First-principles data

| formula | space group | method | result |
|---|---|---|---|
| Tl3Al2(PO4)3 | Pnma | r²SCAN + spin-orbit coupling | valence-band spin splitting 0.00 meV; k-linear spin-splitting coefficient of the valence band 0.00 eV Å; conduction-band spin splitting 0.00 meV; conduction band spin splitting parameter αc 0.00 eV Å |
| C14H12Br2S3 | P2_12_12 | r²SCAN+rVV10 | hull distance 143 meV atom⁻¹; cohesive energy 4.78 eV/atom; D_calc 1.90 g/cm^3 |